| Crystal | Symmetry | Case | Theory | Result |
|---|---|---|---|---|
| Rb₄KH₅ | R3̄m, no. 166 | - | SevenNet-0 (machine-learned potential) | bulk modulus 15 GPa |
| Rh2CoSb | I4/mmm | (100) surface, 5.9 Å film | DFT (LDA) | density of states within about 0.2 eV of the Fermi energy 1.504 states/eV per atom; DOS spin polarization near E_F -52.04 %; largest atomic spin magnetic moment 1.735 μ_B |
| HfTiMoCu | P4mm | neutral Hf vacancy, 32-atom cell | DFT (r2SCAN) | largest displacement magnitude among host-lattice atoms 0.066 angstrom |
| MnIr₂Al₄ | R3̄m, no. 166 | (0001) face, 20.1 Å film | DFT (r2SCAN) | density of states within about 0.2 eV of the Fermi energy 0.341 states/eV per atom; DOS spin polarization near E_F -41.18 %; largest atomic spin magnetic moment 3.557 μ_B |
| Co₂NiCu | I4̄m2, no. 119 | - | MACE-MPA-0 (machine-learned potential) | bulk modulus 185 GPa |
| RhCu₃Al₆ | P3m1, no. 156 | - | DFT (PBEsol) | stiffness matrix element C33 301.5 GPa; stiffness matrix element C44 74.95 GPa; Poisson's ratio (Hill) 0.236; speed of sound (longitudinal, polycrystalline) 6.713 km s⁻¹; v_t (polycrystal) 3.945 km s⁻¹; θ_D^el 531.2 K |
| CsMoTeO₆ | P312, no. 149 | (112̄0) face, 5.4 Å film | DFT (PBEsol) | electron work function 5.12 eV |
| VTi3C3N | R3m | neutral C vacancy (site 1 of 3), 32-atom cell, from the pure elements | DFT (PBEsol) | formation energy 1.01 eV |